First-principles data

We ran SOGGA11 on SnPtHf6 [P3, #143] (remark: doubtful: it includes the strain energy of another functional's geometry) and found that its energy per atom referenced to the P-3 atomic arrangement is 0.582 meV/atom.